Simulation summary

Crystal, Case, Functional, Remark, Thermochemical threshold energy at 0 K [eV]
gas-phase dissociative ionization e⁻ + MoCl2(NMe2) → MoCl2 + NMe2⁺ (rearranged) + 2 e⁻, -, ωB97M-V//ωB97X-D3(BJ), not checked against measurements, 9.07
gas-phase dissociative ionization e⁻ + Ti(CH2Ph)Cl3 → TiCl3⁺ + CH2Ph + 2 e⁻, -, B2GP-PLYP-D3(BJ)//ωB97X-D3(BJ), not checked against measurements; spin-contaminated, 10.97
gas-phase dissociative ionization e⁻ + Pt(CO)2(NMe3) → Pt(CO)(NMe3)⁺ + CO + 2 e⁻, -, ωB97M-V//ωB97X-D3(BJ), not checked against measurements; far from the other functionals, 7.95
gas-phase dissociative electron attachment e⁻ + Co(vtms)(CO)(NO) → Co(vtms)(CO)⁻ + NO, vtms: vinyltrimethylsilane, ωB97M-V//ωB97X-D3(BJ), not checked against measurements; spin-contaminated; a ground state's spin is unsure, 1.02
the gas-phase ion-pair formation e⁻ + Co(CF3)(CO)3 → Co(CO)3⁺ + CF3⁻ + e⁻, -, ωB97M-V//ωB97X-D3(BJ), not checked against measurements; far from the other functionals; a ground state's spin is unsure, 7.10
gas-phase dissociative electron attachment e⁻ + SnCl3(OMe) → SnCl2(OMe)⁻ + Cl, -, CCSD(T)//ωB97X-D3(BJ), not checked against measurements, -0.23
gas-phase ion-pair formation e⁻ + YEt2(OH) → YEt(OH)⁺ (rearranged) + C2H5⁻ + e⁻, -, B2GP-PLYP-D3(BJ)//ωB97X-D3(BJ), not checked against measurements, 8.34
the gas-phase ion-pair formation e⁻ + Fe(dmbd) → Fe⁻ + dmbd⁺ + e⁻, "dmbd: 2,3-dimethylbutadiene", CCSD(T)//ωB97X-D3(BJ), not checked against measurements, 9.63
gas-phase dissociative ionization e⁻ + ScCl2(NMe2) → ScCl(NMe2) + Cl⁺ + 2 e⁻, -, PBE0-D3(BJ)//ωB97X-D3(BJ), not checked against measurements, 18.29
electron-impact ion-pair formation from gas-phase MoCl5(NiPr2) yielding MoCl5⁻ and rearranged NiPr2⁺, -, PBE0-D3(BJ)//ωB97X-D3(BJ), not checked against measurements, 1.64
the gas-phase dissociative electron attachment e⁻ + MgCl(NiPr2) → MgCl⁻ + NiPr2, -, PBE0-D3(BJ)//ωB97X-D3(BJ), not checked against measurements, 1.38
gas-phase dissociative electron attachment e⁻ + InCl2(hfac) → InCl2⁻ + hfac, hfac: hexafluoroacetylacetonato, r²SCAN-D4//ωB97X-D3(BJ), not checked against measurements, 0.48
gas-phase ion-pair formation e⁻ + CrCp(NH2) → Cr(NH2)⁺ + Cp⁻ + e⁻, -, ωB97M-V//ωB97X-D3(BJ), not checked against measurements, 8.65
gas-phase ion-pair formation e⁻ + La(OH)(OEt)2 → La(OEt)2⁺ + OH⁻ + e⁻, -, PBE0-D3(BJ)//ωB97X-D3(BJ), not checked against measurements, 8.13
gas-phase dissociative ionization e⁻ + ZrH(vinyl)3 → Zr(vinyl)3 + H⁺ + 2 e⁻, -, CCSD(T)//ωB97X-D3(BJ), not checked against measurements, 16.61
the gas-phase dissociative ionization e⁻ + Zr(OMe)4(SMe2) → Zr(OMe)4 + Me2S⁺ + 2 e⁻, -, PBE0-D3(BJ)//ωB97X-D3(BJ), not checked against measurements, 8.82
gas-phase dissociative ionization e⁻ + Hdmamp → CH3C(CH2)(CH3)OH + NMe2⁺ (rearranged) + 2 e⁻, parent molecule: 1-dimethylamino-2-methyl-2-propanol, PBE0-D3(BJ)//ωB97X-D3(BJ), -, 9.09
gas-phase ion-pair formation e⁻ + Sc(tBu)Cl2 → ScCl2⁻ + tBu⁺ + e⁻, -, CCSD(T)//ωB97X-D3(BJ), not checked against measurements; spin-contaminated, 8.10
gas-phase dissociative ionization e⁻ + MnCp(CO)(SMe2) → MnCp(SMe2) + CO⁺ + 2 e⁻, -, PBE0-D3(BJ)//ωB97X-D3(BJ), not checked against measurements, 15.45
gas-phase ion-pair formation e⁻ + PMe2(NiPr2) → PMe2⁻ + NiPr2⁺ (rearranged) + e⁻, -, PBE0-D3(BJ)//ωB97X-D3(BJ), not checked against measurements, 6.94
gas-phase dissociative ionization e⁻ + InF3(SMe2) → InF3 + Me2S⁺ + 2 e⁻, -, CCSD(T)//ωB97X-D3(BJ), not checked against measurements, 9.94
gas-phase dissociative electron attachment e⁻ + P(NH2)(OtBu)2 → P(NH2)(OtBu)⁻ + OtBu, -, PBE0-D3(BJ)//ωB97X-D3(BJ), not checked against measurements, 3.24
gas-phase ion-pair formation e⁻ + Fe(CO)3(thf) → Fe(CO)2(thf)⁻ + CO⁺ + e⁻, thf: tetrahydrofuran, PBE0-D3(BJ)//ωB97X-D3(BJ), not checked against measurements; a ground state's spin is unsure, 15.30
the gas-phase dissociative electron attachment e⁻ + InMe2(iPr-amd) → InMe(iPr-amd) + CH3⁻, "iPr-amd: N,N'-diisopropylacetamidinato", B2GP-PLYP-D3(BJ)//ωB97X-D3(BJ), not checked against measurements, 2.80